Computed values

Crystal; Case; Theory; Remark; Bond dissociation energy at 0 K [eV]
gas-phase dissociation NHtBu → NtBu + H; parent molecule: tert-butylaminyl radical; ωB97M-V//ωB97X-D3(BJ); not checked against measurements; 3.64
unimolecular decomposition of GeH3Cl(g) to GeH3(g) and Cl(g); -; PBE0-D3(BJ)//ωB97X-D3(BJ); not checked against measurements; 4.07
the gas-phase dissociation Ir(MeCp)(C2H4)2 → Ir(MeCp)(C2H4) + C2H4; -; r²SCAN-D4//ωB97X-D3(BJ); not checked against measurements; 2.15
reaction ZrF3(OH)(g) → ZrF3(g) + OH(g); -; B2GP-PLYP-D3(BJ)//ωB97X-D3(BJ); not checked against measurements; 5.56